DFT results

When Y₃Al₂ (P4₂/mnm) (uniaxial strain ∥ [001]: +2.4%, transverse dimensions constant) is calculated with SevenNet-l3i5 (machine-learned potential) (remark: doubtful: this method may have relaxed the cell to another structure than the given one), the elastic strain energy is 0.603 meV/atom and the σ (uniaxial, tension positive) is -0.150 GPa.
We ran GFN1-xTB (tight binding) on SnSi5Ge6 (P3m1) (-1.5% biaxial strain in the (0001) plane) and found that its elastic strain energy is 5.200 meV/atom and its mean biaxial stress (tension positive) is -2.348 GPa.
We ran GFN1-xTB (tight binding) on ordered AlP₀.₅As₀.₂₅Sb₀.₂₅ (Pmm2) (+2% strain applied along the [010] axis) and found that its elastic strain energy is 2.345 meV/atom and its σ (uniaxial, tension positive) is 1.658 GPa.
We ran DFT (PBEsol) on Li₂TaSbO₆ (R3) ([0001]–[112̄0] shear strain: +3%) and found that its elastic strain energy is 3.659 meV/atom and its shear component of the stress tensor is 3.722 GPa.
When ordered W₀.₂₅Mo₀.₇₅Se₀.₇₅S₀.₇₅Te₀.₅ (Pm) ((001) biaxial strain, ε_∥ = +4.5%, ε_⊥ = 0) is calculated with PBE+D3(BJ), the elastic strain energy is 51.20 meV/atom and the mean biaxial stress (tension positive) is 8.500 GPa.
When Sr2ScTaO6 (C2/c) (+1% biaxial strain in the (001) plane) is calculated with MACE-MPA-0 (machine-learned potential), the elastic strain energy is 2.124 meV/atom and the mean biaxial stress (tension positive) is 2.507 GPa.
We ran r2SCAN+D3(BJ) on ordered WS₀.₅Se₁.₅ (Pmn2₁) ([100]–[010] shear strain: +1.8%) and found that its elastic strain energy is 0.337 meV/atom and its shear component of the stress tensor is 0.301 GPa.
When wurtzite indium arsenide (biaxial ε_∥ = -0.5%, (0001) plane) is calculated with GFN1-xTB (tight binding), the elastic strain energy is 0.374 meV/atom and the mean biaxial stress (tension positive) is -0.434 GPa.